Computed values

Ge8H19AlCl2N2 (P21)
functional: rVV10
remark: doubtful
hole mass (harmonic mean over directions): 2.013 m_e

MnAu3Ga (P21/m), spins alternating (010) planes
functional: GGA-PBEsol
calculated band gap: 0.00 eV

Sb2O2Se (Immm), external pressure of 1.5 GPa
functional: rMS-RPBEl
density of states within about 0.2 eV of the Fermi level: 0.080 states/eV per atom

In3Ag2Co2Sb3 (P3m1), -1.2% uniaxial deformation along [1-100]
functional: HSEsol+SOC
calculated band gap: 0.00 eV